With HSE06 ΔSCF on r2SCAN geometries, we obtain for the H_i–Mg_Al pair in aluminium nitride (charge 0, atom: Mg with 4 N at 2.01 to 2.13 Å, part of the defect) (remark: such values missed their lab check, which had only other elements; the frozen core may make Mg's shifts 10 to 20% too large) a core-level Mg 2p binding-energy shift (relative to Mg on Al's site at charge -1) of 1.31 eV.

Calculations on the C_i–Mg_C pair in diamond (carbon) (charge -2, atom: Mg with 11 C at 1.89 to 2.59 Å, part of the defect) with HSE06 ΔSCF on r2SCAN geometries (remark: such values missed their lab check, which had only other elements; the frozen core may make Mg's shifts 10 to 20% too large) yield a core-level Mg 2p binding-energy shift (relative to Mg on C's site at charge -2) of 2.24 eV.

Calculations on the Sn_Hf–Mg_Hf pair in baddeleyite-type hafnium dioxide (charge 0, atom: Mg with 7 O at 2.03 to 2.31 Å, part of the defect) with PBEsol ΔSCF on r2SCAN geometries (remark: such values missed their lab check, which had only other elements; the frozen core may make Mg's shifts 10 to 20% too large) yield a core-level Mg 2p binding-energy shift (relative to Mg on Hf's site at charge -2) of 0.56 eV.

Calculations on the K_i–Mg_Si pair in alpha-quartz silicon dioxide (charge -1, atom: Mg with 4 O at 1.85 to 1.95 Å, part of the defect) with HSE06 ΔSCF on r2SCAN geometries (remark: such values missed their lab check, which had only other elements; the frozen core may make Mg's shifts 10 to 20% too large) yield a core-level Mg 2p binding-energy shift (relative to Mg on Si's site at charge -2) of 1.40 eV.